Simulation summary

rhombohedral La₃Mn₂Sb₃O₁₄ (space group R-3m, no. 166), (10-14) slab, terminated by half a plane of O, with La₂Sb₂O₆ beneath, from the bulk band edges
functional: r2SCAN+U
electron affinity: 4.0 eV